## reaction tmm* → CH2C(CH)CH2* + H* on Ru(10-15), tmm: trimethylenemethane
rev-vdW-DF2 results
remark: not checked against measurements
reaction energy at infinite separation of the adsorbed species: -0.32 eV